Compound  Symmetry  Functional  Remark  Energy of formation [eV per atom]
Ge1 O2 Si1 Sr6  Pmn2_1, no. 31  LAK  doubtful: it includes the strain energy of another functional's geometry  -1.50
In1 Ni6 Sc8 Sn1  P2/m, no. 10  HSE06  -  -0.50
Ba5 Ga1  P4/mmm, no. 123  HSE06  doubtful: it includes the strain energy of another functional's geometry  -0.10
Fe1 Mg4 Nb4 Ni4 Ru3  P-43m, no. 215  PBEsol  -  -0.12